Crystal, Space group, System, Functional, Remark, Result, experiment
FeNi₃, P4/mmm, "(001) biaxial strain, ε_∥ = +2.4%", DFT (PBEsol), -, N(E) within ~0.4 eV of E_F 0.887 states/eV per atom; spin polarisation in the vicinity of the Fermi level -58.75 %; maximum atom-resolved spin moment 2.861 μ_B, "unstrained FeNi3 (Cu3Au type (L1_2), Pm-3m): ordered moment 2.97 μB (for Fe, 298 K, neutron diffraction and magnetization)"
NbSe₃TaTe₅, P1, -, DFT (PBE), -, N(E) within ~0.4 eV of E_F 0.321 states/eV per atom, -
Au₅CuSn₆, P-3m1, "Pd substituting for Au (Pd_Au) (site 2 of 3), x_Pd = 6.67%", DFT (PBE), -, N(E) within ~0.4 eV of E_F 0.351 states/eV per atom, -
Ga₆WZr, C2/m, "Ge substituting for Ga (Ge_Ga) (next to 8 Ga, 3 W and 1 Zr), x_Ge = 5.56%", DFT (PBE), -, N(E) within ~0.4 eV of E_F 0.348 states/eV per atom, -
FeMnSb, P-62m, -, DFT-LDA, -, N(E) within ~0.4 eV of E_F 0.818 states/eV per atom; spin polarisation in the vicinity of the Fermi level -33.26 %; maximum atom-resolved spin moment 3.099 μ_B, -
C15 Au₂Bi, -, "neutral Bi vacancy (V_Bi), 24 atoms per supercell", DFT (PBE), doubtful, N(E) within ~0.4 eV of E_F 0.334 states/eV per atom, -
NZr₂, P4₂/mnm, -, r2SCAN meta-GGA, -, N(E) within ~0.4 eV of E_F 0.464 states/eV per atom, -
S₄VZr, P2/m, -, DFT (PBE), -, N(E) within ~0.4 eV of E_F 0.488 states/eV per atom; spin polarisation in the vicinity of the Fermi level 72.31 %; maximum atom-resolved spin moment 1.258 μ_B, -
Ag₂CuSn, P2₁/m, "Pb substituting for Ag (Pb_Ag) (11-fold site), 25% Pb-doped, at a (001) biaxial strain of -1.2% (ordered structure's axes)", optB88-vdW, -, N(E) within ~0.4 eV of E_F 0.325 states/eV per atom, -
NbSi₄Ti, F222, -, DFT (PBEsol), -, N(E) within ~0.4 eV of E_F 0.280 states/eV per atom, -
Hf3Zr2N5, R-3m, "O substituting for N (next to 6 Hf), 20% O", LAK, -, N(E) within ~0.4 eV of E_F 0.336 states/eV per atom, -
GaMgN, P4/nmm, -, DFT (PBEsol), doubtful, N(E) within ~0.4 eV of E_F 0.106 states/eV per atom, -